Simulation summary

Formula & Theory & Remark & Energy change on exchange with a surface atom [eV] \\
\hline
a single W adatom on Mo(110) with Mn in a quarter of its top layer & DFT-PBEsol & the added element's arrangement is assumed & -0.417 \\
a single Co adatom on Ta(110) with Ti in a quarter of its top layer & DFT-PBEsol & functionals disagree on its spin; the added element's arrangement is assumed & -0.545 \\
single W adatom on a coherently strained Cu bilayer on a substrate of Rh(111) & DFT-PBEsol & a lower site may have been missed; the adatom is metastable, as it's lower once it enters or rearranges the surface; it's partly embedded in the top layer; functionals disagree on its spin; the added element's arrangement is assumed & -1.980 \\
a single Ni adatom on Au(100) & r2SCAN+rVV10 & - & -0.038 \\
single Ti adatom on the Pt(100) surface & r2SCAN+rVV10 & the adatom is metastable, as it's lower once it enters or rearranges the surface & -0.055 \\
a single Ti adatom on Ag(100) & r2SCAN+rVV10 & - & -0.602 \\
single Ge adatom on the W(100) surface & r2SCAN+rVV10 & the slab's magnetism may be an artefact & 1.880 \\